Compound; Space group; Method; Remark; Result
AuCu3-type YSn3; Pm-3m, No. 221; PBEsol + Boltzmann transport with electron-phonon scattering; "the same calculation in r2SCAN missed its lab check; the phonons aren't converged"; "phonon-limited electrical resistivity at 295 K 21.3 μΩ-cm; EMFP at 295 K (ρλ product / phonon-limited resistivity) 4.26 nm"
Al8Mo3; C2/m; r2SCAN with spin–orbit coupling + Boltzmann transport; "the same calculation in r2SCAN missed its lab check; it has a gap in HSE06, so may be no metal"; "phonon-limited resistivity at 295 K, xx component, along a 179 μΩ-cm; ρ_yy at 295 K (phonon-limited, along b) 362 μΩ-cm; ρ_zz at 295 K (phonon-limited) 174 μΩ-cm; xz element of the intrinsic (phonon) resistivity tensor at 295 K -41.4 μΩ-cm; directionally averaged electron-phonon resistivity at 295 K 203 μΩ-cm"
hcp Re; P63/mmc; RPBE + Boltzmann transport; "the phonons aren't converged; the lattice has imaginary phonons at 295 K in one or more functionals"; "electrical resistivity due to phonon scattering at 295 K, current along a 16.6 μΩ-cm; phonon-limited electrical resistivity along c at 295 K 11.6 μΩ-cm; directionally averaged electron-phonon resistivity at 295 K 14.5 μΩ-cm"
tetragonal Ti2Rh; I4/mmm, No. 139; r2SCAN with spin–orbit coupling + Boltzmann transport; the same calculation in r2SCAN missed its lab check; "electrical resistivity due to phonon scattering at 295 K, current along a 8.11 μΩ-cm; phonon-limited electrical resistivity along c at 295 K 15.9 μΩ-cm; directionally averaged electron-phonon resistivity at 295 K 9.70 μΩ-cm"